Computed values

## RuAl (Pm-3m), Cu diffusion by exchange with a vacancy, on Al's site, paired with a vacancy of Al
PBEsol on r2SCAN geometries results
remark: not checked against measurements; a structure wasn't relaxed in its final electronic state; the vacancy wasn't relaxed in its final electronic state
solute–vacancy binding energy (positive = attractive): 0.19 eV

## β-Si3N4(0001) with 6.0 Si-H/nm² and 6.0 NH/nm², HfCl4 adsorbed, 1.50 nm² cell, gas at 10 Pa
transition-state theory on ωB97M-V//r2SCAN+rVV10 results
remark: not checked against measurements
log10 of the equilibrium site occupancy (fraction of sites) by the intact molecule at 250 °C, neglecting reactions: -6.1

## Al(CH3)Br2(ads) on Al3Ti(110) with Al termination
optB88-vdW//rev-vdW-DF2 results
remark: the same calculation in rev-vdW-DF2 missed its lab check
adsorption energy (negative values indicate binding): -1.85 eV
E_form using solid Al and HBr, CH4 and H2 gases as references: -3.60 eV

## ZrO2:Ce (antipolar Pbca, 6.25% of cation sites, adjacent cation planes ⊥ polar-phase b filled sequentially), stress-free, Zr30Ce2O64 cell
DFT-PBEsol results
remark: not checked against measurements
total energy difference with respect to the polar Pca2_1 polymorph: -8.4 meV per formula unit

## Ru(EtCp)2 adsorbed on W(110), with half a layer of O in threefold hollows (2×1), coverage 0.88 per nm², intact
r2SCAN+rVV10 results
substrate deformation energy E_def,sub: 0.03 eV
energy cost of distorting the adsorbate from its free geometry to its adsorbed geometry: 0.08 eV
interaction energy of the deformed adsorbate and surface: -1.12 eV
nonlocal correlation contribution to the adsorption energy (dispersion): -0.81 eV

## gaseous Nb(O)H2, name: dihydridooxoniobium
r2SCAN-D4//ωB97X-D3(BJ) results
remark: not checked against measurements; a ground state's spin is unsure
adiabatic ionization potential with rearrangement of the cation: 8.01 eV

## two-layer PtSe2 in antiparallel alignment with one layer translated half the way from AbC AcB to AbC BaC stacking, under a vertical pressure of 1 GPa, sites lettered from the bottom, anions in capitals
r2SCAN+rVV10 results
remark: not checked against measurements
total energy (enthalpy) minus that of the AbC AcB stacking: 35.30 meV per unit cell
interlayer distance between facing atomic planes: 2.964 Å

## mono-H-terminated Si(100)-(2×1) (one H bonded to each dimer atom), etch step (*Ge)(*Si)(*SiH)SiF + HF(g) + H2O(g) → (*Si)(*SiH)SiF2 + *GeH + H2O(g) (HF breaking the Si-Ge back bond, with H2O as the proton's relay; Ge in place of one of the site's Si neighbours), 1.18 nm² cell
ωB97M-V//r2SCAN+rVV10 results
remark: not checked against measurements
co-adsorption energy of both molecules before reaction (negative if bound): -0.86 eV
reaction energy from the separated reactants to the separated products: -0.70 eV
E(adsorbed products) − E(separated reactants): -1.08 eV
E_des(product): 0.38 eV